Simulation summary

* bare (001) face of tetragonal W2N adopting the β-Mo2N structure, ordered monolayer of the thiol C8H18S (R-SH → RS* + ½ H2, R = octyl), surface density 5.46 molecules per nm², 1 in each cell: BEEF-vdW on rev-vdW-DF2 geometries (remark: this kind of calculation missed its lab check; such changes were mostly too negative) work function change upon coating -0.76 eV